Simulation summary

VPt2S6 [R-3] (spins ferromagnetic) was studied in rVV10, where its ΔEf equals -0.6 eV per atom.
Within vdW-DF-C09, BaCu₂Ga [R3̄m] is found to have an atomic volume of 22 Å³ per atom.
Co3NiAl2 [Cm] (+0.8% biaxial strain in the (100) plane) was studied in r²SCAN, where its longest Ni–X distance (X = first-shell neighbor) equals 2.690 angstrom and its strain along the (100) plane normal equals -1.317 %.
Within r²SCAN, Zr8In4Zn3Ga [I4/mmm] is found to have a density of 7.503 g/cm3, an average nearest-neighbor distance of 2.945 angstrom, a cell parameter a of 6.140 angstrom, a c-axis length of 17.08 angstrom and an average nearest-neighbor distance at the 12-coordinate Zn site of 2.960 angstrom.
Within PBEsol, Ag₃TeSe₄ [Cmmm] (+1% strain along [001], no Poisson relaxation) (remark: doubtful) is found to have a density of states within about 0.4 eV of the Fermi energy of 0.438 states/eV per atom.
ordered Sc₀.₆In₀.₂Al₀.₂N [R3m] (at p = 2 GPa) was studied in PBEsol, where its calculated bandgap energy equals 0.8 eV.
ordered Mg₀.₅Zn₀.₅WO₄ [P2] was studied in LDA, where its atomic volume equals 11 Å³ per atom.
FeCoGa [P6₃/mmc] was studied in LDA (remark: doubtful: it includes the strain energy of another functional's geometry), where its ΔEf equals -0.1 eV per atom.